First-principles data

Formula & System & Theory & Remark & Decadic logarithm of the rate coefficient in s⁻¹ for reaction out of the adsorbed state at 250 °C \\
\hline
hydroxylated monoclinic HfO₂(-111) slab with a terminal OH density of 2.3 nm⁻² and a bridging OH density of 2.3 nm⁻² & reaction O-H* + HfCl4 → O-HfCl3* + HCl at a full inhibitor layer of butanethiol (bound by BuSH + OH* → C4H9S* + H2O; 3.8 per nm²), surface cell area 1.31 nm², p = 10 Pa & transition-state theory on HSE06-D3(BJ)//r2SCAN+rVV10 & not checked against measurements; from a constrained structure, not a true saddle; the true top may be higher; with estimated vibrations & -3.4 \\